Calculated properties

## monoclinic Sc6Zn6Sn2Si [C2/m, #12]
DFT (LDA) results
E_form: -0.51 eV atom⁻¹

## trigonal Ti2Co2NiSi4 [P-3m1, #164]
DFT (LDA) results
remark: doubtful: it includes the strain energy of another functional's geometry
E_form: -0.65 eV atom⁻¹